{"formula": "Y2C3N6", "sg": "R-3c", "case": "+3.6% biaxial strain in the (0001) plane", "xc": "DD-r2SCANH", "computed band gap [eV]": 6.3}
{"formula": "CsRbMg2Bi2", "sg": "P4mm, No. 99", "xc": "PET-MAD-S 1.6 (machine-learned potential)", "lowest optical phonon at the zone centre (negative if imaginary) [cm⁻¹]": 51.59}